Q: What does PBE0-D3(BJ)/SMD//B3LYP-D4 give for Si–O bond cleavage in Si(OSiH3)2(OH)-OH (SiO2 cluster model) by HO2⁻ in aqueous solution with the anion's O–O bond left intact (3 further explicit waters, etchant at 1 mol/L, associative path) (remark: this method missed its lab check; in ωB97M-V/SMD it lies below a neighboring minimum, so is no barrier from that side)?
A: The Gibbs free energy change from the isolated reactants to the second transition state (hydrogen transfer) at 25 °C is 41.7 kJ/mol.

Task: estimate the r²SCAN result for Cl_Te at the Zn core of the 30° Shockley partial dislocation in zinc telluride in No. 216 (Burgers vector 1/6⟨112⟩, line along ⟨110⟩, glide plane (111), core structure: glide set, unreconstructed, one defect per 17.3 Å of line).
Answer: distance between chlorine and its closest atom in the bulk, charge +1 2.60 Å and Löwdin partial charge of Cl in the bulk for the +1 charge state -0.66 e